Simulation summary

At the r2SCAN level, Al3Be on top of SiO2 (remark: a learned potential made the glass) shows an effective work function (EWF) of 3.847 eV, a work function Φ of the detached electrode of 4.125 eV and a W_sep (unrelaxed) of 0.890 J m-2.
At the r2SCAN+rVV10 level, a film of fcc Ag (111) on AlB2-type YSi2 (10-11) shows a work of separation (WoS) of 1.66 J m-2, a minimum distance across the interface d_min of 2.46 Å and a contact potential difference Φ(Ag) − Φ(YSi2) of 0.49 eV.
At the r2SCAN+rVV10 level, a film of cubic CoSi (111) on cubic ZrO2 (111) (remark: this method failed a lab check: work of separation) shows a work of separation (WoS) of 1.96 J m-2.
At the r2SCAN+rVV10 with HSE06 band edges level, the CdF2 (110)/Rh (111) interface shows a Schottky barrier to the conduction band of 1.09 eV.
According to r2SCAN+rVV10, Pm-3m VRh3(111) on C2/m Pt3Si(110) has a work of separation (WoS) of 4.69 J m-2, a minimum distance across the interface d_min of 2.43 Å and a contact potential difference Φ(VRh3) − Φ(Pt3Si) of -0.50 eV.
According to r2SCAN with HSE06 band edges, W3Sr on amorphous HfO2 (remark: a learned potential made the glass; doubtful) has a Schottky barrier to the valence band of 4.744 eV.
According to r2SCAN+rVV10 with HSE06 band edges, triclinic Te3SeO8 (001) on a cubic BAs (110) substrate has a valence band discontinuity ΔE_v (positive if higher in Te3SeO8) of -2.95 eV and a conduction band discontinuity ΔE_c (positive if higher in Te3SeO8) of -0.79 eV.
According to r2SCAN+rVV10, Cmcm VB(111) on R-3m PdCoO2(01-12) has a work of separation (WoS) of 3.10 J m-2, a minimum distance across the interface d_min of 1.46 Å and a contact potential difference Φ(VB) − Φ(PdCoO2) of -0.32 eV.